Calculated properties

wurtzite AlN in P63mc, Hf on Al's site next to Si on Al's site, charge 0, C1 symmetry, atom: the defect's Si, with 4 N as neighbours
functional: r2SCAN
on-site IFC along the stiffest principal axis (rest of the lattice fixed): 27.1 eV/Å²
on-site force constant along the intermediate principal axis (all other atoms fixed): 24.3 eV/Å²
self-force constant along the softest principal axis with the rest of the lattice frozen: 12.6 eV/Å²

zinc-blende GaAs, hydrogen-nitrogen pair (H_i–N_As), charge 0, C3v symmetry, atom: the defect's H, with 1 N as neighbours
functional: r2SCAN
on-site IFC along the stiffest principal axis (rest of the lattice fixed): 28.9 eV/Å²
on-site force constant along the intermediate principal axis (all other atoms fixed): 3.31 eV/Å²
self-force constant along the softest principal axis with the rest of the lattice frozen: 3.31 eV/Å²
harmonic zero-point energy difference (H minus D): 83 meV

wurtzite ZnO in P63mc, no. 186, tin-nitrogen pair (SnZn–NO), charge +1, Cs symmetry, atom: the defect's N, with 3 Zn and 1 Sn as neighbours
functional: r2SCAN
on-site IFC along the stiffest principal axis (rest of the lattice fixed): 24.4 eV/Å²
on-site force constant along the intermediate principal axis (all other atoms fixed): 15.2 eV/Å²
self-force constant along the softest principal axis with the rest of the lattice frozen: 14.6 eV/Å²

BN in F-43m, C on B's site next to C on B's site, charge 0, C2v symmetry, atom: the other of the defect's two C, with 3 N and 1 C as neighbours
functional: r2SCAN
on-site IFC along the stiffest principal axis (rest of the lattice fixed): 49.2 eV/Å²
on-site force constant along the intermediate principal axis (all other atoms fixed): 48.1 eV/Å²
self-force constant along the softest principal axis with the rest of the lattice frozen: 28.4 eV/Å²